{"formula": "adsorbate-free GaN(10-10)", "case": "reaction Zn(C2H5)2(g) → ZnC2H5* + C2H5* (dissociative adsorption; ZnC2H5 goes to the N atom and C2H5 to the Ga atom) at two top atoms that surface each other across a trough (bare Ga and bare N), 1.32 nm² slab cell", "xc": "HSE06-D3(BJ)//r2SCAN+rVV10", "remark": "not checked against measurements", "reaction energy (from the separated reactants to the product) [eV]": -2.36}
{"formula": "gaseous CH2OMe⁺", "case": "singlet, cation of: methoxymethyl radical", "xc": "ωB97X-D3(BJ)", "shortest C-H bond length [Å]": 1.087, "longest C-H bond length [Å]": 1.094, "shortest C-O bond length [Å]": 1.234, "longest C-O bond length [Å]": 1.485}
{"formula": "gaseous SiMe2(NMe2)2⁺", "case": "doublet, cation of: bis(dimethylamino)dimethylsilane", "xc": "ωB97X-D3(BJ)", "zero-point energy [eV]": 6.545}
{"formula": "SiClF(ads) → SiF(ads) + Cl(ads) on Si-terminated tetragonal WSi2(112)", "xc": "harmonic transition-state theory on optB88-vdW//rev-vdW-DF2", "remark": "the same calculation in rev-vdW-DF2 missed its lab check on barriers; the surface itself rearranges", "log10 of the backward rate constant in s⁻¹ (300 °C, per site at unit coverages)": 8.7}